Task: estimate the transition-state theory on rev-vdW-DF2//r2SCAN+rVV10 result for HfCl4 adsorbed on a full inhibitor layer of 1,3-dimethylimidazol-2-ylidene (bound by IMe + H* → C5H9N2*; 0.8 per nm²) on a-HfO$_{2}$ (6.7 OH/nm²) (1.19 nm² cell, gas at 10 Pa) (remark: not checked against measurements; one patch of a glass that a learned potential made; with estimated vibrations).
Answer: log10 of the equilibrium fractional coverage of the molecular (non-dissociated) precursor state at 250 °C, ignoring its reactions 0.0